Formula & Case & Functional & Remark & Result \\
\hline
amorphous oxide with a metal composition of In:Ga:Zn = 2:2:1 & In atom (bonded to 6 O at 2.07 to 2.31 Å), pristine, quenched model 2 & r2SCAN with semicore states & such values missed their lab check, which had only other elements; a learned potential made the glass & indium-115 quadrupolar coupling C_Q 168 MHz \\
amorphous oxide with a metal composition of In:Ga:Zn = 2:1:1 & In atom (bonded to 6 O at 2.06 to 2.61 Å), pristine, quenched model 3 & DFT (r2SCAN) & such values missed their lab check, which had only other elements; a learned potential made the glass & indium-115 quadrupolar coupling C_Q 305 MHz; electric field gradient asymmetry parameter 0.70 \\
amorphous In-Ga-Zn oxide (In:Ga:Zn = 5:1:3) & In atom (bonded to 6 O at 2.11 to 2.39 Å), defect-free, quenched sample 4 & LAK on r2SCAN geometries & such values missed their lab check, which had only other elements; a learned potential made the glass & indium-115 quadrupolar coupling C_Q -95 MHz \\
non-crystalline InGaZnO$_4$ formed by cooling at 270 kelvin per picosecond & In atom (bonded to 5 O; 2.63 Å from the defect) at interstitial H (charge -1; as H on metal; nearest metals Ga at 1.6 Å, Ga at 2.0 Å, In at 2.6 Å, Zn at 3.5 Å and Zn at 3.5 Å) & HSE06 on r2SCAN geometries & such values missed their lab check, which had only other elements; a learned potential made the glass; usually not the lowest form at this charge & indium-115 quadrupolar coupling C_Q 225 MHz \\